Simulation summary

orthorhombic lead zirconate, Ag substituting for Zr (AgZr) by DFT-r2SCAN (remark: this charge state isn't settled) → distance between Ag and its nearest neighbor O in the -1 charge state 2.04 Å, Δr(Ag) from the lattice site, q = -1 0.06 Å
wurtzite BeO in P6_3mc, Ag dopant on a Be site by DFT-HSE06 → distance between Ag and its nearest neighbor O in the -1 charge state 2.06 Å, Δr(Ag) from the lattice site, q = -1 0.06 Å, distance between Ag and its nearest neighbor O in the -3 charge state 2.11 Å, Δr(Ag) from the lattice site, q = -3 0.13 Å
ordered Hf0.5Zr0.5O2 in P2_1, Ag substituting for Zr (AgZr), an ordered alloy by DFT-HSE06 → distance between Ag and its nearest neighbor O in the +1 charge state 1.98 Å, Δr(Ag) from the lattice site, q = +1 0.26 Å, distance between Ag and its nearest neighbor O in the -1 charge state 1.99 Å, Δr(Ag) from the lattice site, q = -1 0.24 Å, distance between Ag and its nearest neighbor O in the -2 charge state 2.08 Å, Δr(Ag) from the lattice site, q = -2 0.21 Å
rutile germanium dioxide, Ag in an interstitial position (Ag_i) by DFT-HSE06 → distance between Ag and its nearest neighbor O in the +3 charge state 1.86 Å, distance between Ag and its nearest neighbor O in the +2 charge state 1.95 Å, distance between Ag and its nearest neighbor O in the +1 charge state 2.10 Å
rhombohedral lanthanum aluminate, Ag in an interstitial position (Ag_i) by DFT-r2SCAN (remark: the guest may have taken a host atom's site) → distance between Ag and its nearest neighbor O in the -1 charge state 2.28 Å